Calculations on BiGaO$_{3}$ in Cm with r2SCAN+rVV10 yield a magnetic moment per atom of 0.00 μB/atom.
With r2SCAN+U, we obtain for NiV$_{2}$O$_{5}$ in Cc a calculated density of 4.95 g/cc and an energy relative to competing phases of 32 meV per atom.
With r2SCAN with spin-orbit coupling in second variation, we obtain for ThMnCoSn₂ intermetallic in P4/nmm an orbital contribution μ$_{L}$ to the moment of the most magnetic atom in r²SCAN of 0.003 Bohr magnetons.
With hybrid DFT (HSE06), we obtain for ilmenite magnesium metastannate a theoretical minimum direct energy gap of 4.83 eV, a theoretical E$_{gap}$ with SO coupling of 4.60 eV, a calculated density of 5.64 g/cc and an energy relative to competing phases of 15 meV per atom. In the lab, MgSnO3 (phase not stated) shows an optical gap of 3.38 eV (film, direct allowed, spray-deposited from 1:1 Mg:Sn solution, annealed at 500 C, Tauc plot).
Calculations on Fe$_{3}$NS$_{2}$ in I$\bar{4}$m2 with DFT (r2SCAN) yield an average volume per atom of 15.5 Å3/atom.
Calculations on CoNi$_{3}$B$_{2}$ in Fmm2 with DFT (r2SCAN) yield a bulk modulus K of 272 GPa.
With r2SCAN+D4, we obtain for P4S10 in Cc a theoretical minimum direct energy gap of 2.93 eV.
Calculations on PtGeBr4 in P-1 with r2SCAN+rVV10 yield an E$_{form}$ of -0.48 eV atom⁻¹.
With DFT (r2SCAN), we obtain for calcium lanthanum gallium sulfide (Ca₂LaGaS₅) in Pnma a theoretical minimum direct energy gap of 2.07 eV.
With DFT (r2SCAN), we obtain for NaTbO$_{2}$ in R$\bar{3}$m an E$_{form}$ of -3.03 eV atom⁻¹.
With DFT (r2SCAN), we obtain for V$_{8}$WGe in R$\bar{3}$m a bulk modulus K of 163 GPa.
With DFT (PBEsol), we obtain for Sr$_{7}$Ni$_{2}$Pd$_{15}$ in P$\bar{3}$m1 a calculated density of 8.55 g/cc, an energy relative to competing phases of 29 meV per atom and an electronic density of states at the Fermi level N(E$_{F}$) of 0.49 per eV per atom.
With DFT (r2SCAN), we obtain for La$_{3}$LuO$_{6}$ in C2/m a magnetic moment per atom of 0.00 μB/atom.
Calculations on CsLiMn2P2 in P4/nmm with r2SCAN+rVV10 yield a bulk modulus K of 32 GPa.
With DFT (r2SCAN), we obtain for InTi$_{2}$Se$_{4}$ in Fd$\bar{3}$m an average volume per atom of 24.1 Å3/atom.
Calculations on V$_{2}$TcO$_{7}$ in Pa$\bar{3}$ with hybrid DFT (HSE06) yield a theoretical minimum direct energy gap of 1.87 eV, a calculated density of 3.24 g/cc and an energy relative to competing phases of -48 meV per atom.
With DFT (r2SCAN), we obtain for Ti3BO in Cmcm an E$_{form}$ of -1.53 eV atom⁻¹.
Calculations on Ga$_{2}$TaO$_{5}$ in I4/m with DFT (r2SCAN) yield a calculated density of 6.82 g/cc, an energy relative to competing phases of 134 meV per atom and a cohesive energy of the solid of 5.80 eV atom⁻¹.
Calculations on antiperovskite Er$_{3}$InC with DFT (r2SCAN) yield a shear modulus of 75.7 GPa and a Young modulus of 177 GPa.
With DFT (r2SCAN), we obtain for SrScZrN$_{3}$ in P4/nmm an average volume per atom of 14.0 Å3/atom.
With r2SCAN+U, we obtain for Cu3Ge2Os2O12 in Pn-3 a bulk modulus K of 242 GPa.
With HSE06, with r2SCAN's spin-orbit correction, we obtain for CdAl2SnAs4 in Pmn21 a theoretical band-gap energy (E$_{g}$) in the PV cell of 1.42 eV.
With DFT (r2SCAN), we obtain for the (010) surface of Mn3Co in Cmcm a WF of 4.65 eV.
With DFT (r2SCAN), we obtain for Fe$_{4}$Rh$_{3}$Ir$_{9}$ in Pm$\bar{3}$m an E$_{form}$ of -0.09 eV atom⁻¹.
With r2SCAN+rVV10, we obtain for Sc$_{2}$Si$_{2}$N$_{4}$Se in P2$_{1}$/c a magnetic moment per atom of 0.00 μB/atom.
Calculations on NaIn4As3 in R-3m with r2SCAN+rVV10 yield a magnetic moment per atom of 0.00 μB/atom.
With DFT (r2SCAN), we obtain for LiAg$_{2}$VO$_{4}$ in P2$_{1}$/c a theoretical minimum direct energy gap of 2.19 eV.
With r2SCAN+D4, we obtain for Bi$_{2}$Sb$_{2}$PoSe$_{2}$ in R$\bar{3}$m an average volume per atom of 31.6 Å3/atom.
Calculations on Ni$_{2}$In$_{4}$O$_{9}$ in Cmcm with r2SCAN+U yield a magnetic moment per atom of 0.00 μB/atom.
Calculations on Pb$_{2}$HfTiO$_{6}$ in I4mm with hybrid DFT (HSE06) yield a theoretical band gap E$_{g}$ of 3.44 eV.
Calculations on FrWCl$_{7}$ in P6$_{3}$/mmc with DFT (r2SCAN) yield a magnetic moment per atom of 0.00 μB/atom.
With DFT (r2SCAN), we obtain for zirconia (ZrO$_{2}$) in Cmcm a shear modulus of 21 GPa and a Young modulus of 58 GPa. Experiment gives ZrO2 (baddeleyite, P21/c) a shear modulus of 97 GPa. Experiment gives ZrO2 (phase not stated) a Young's modulus of 200 GPa (ceramic, in tension).